formula & space group & system & method & remark & magnetic moment [μB/atom] \\
\hline
CoNiCu3 & Imm2 & - & HSE06 hybrid DFT & - & 0.5 \\
CrCo2Ge & P4/mmm & at a pressure of 2 GPa & DFT (PBEsol) & - & 1.0 \\
Fe2Pt2Pd5 & C2/m & ferromagnetic (110) sheets with alternating magnetization & OFR2 & - & 0.0 \\
CsMnRuO6 & P-31m & - & DFT (PBEsol) & doubtful & 0.2 \\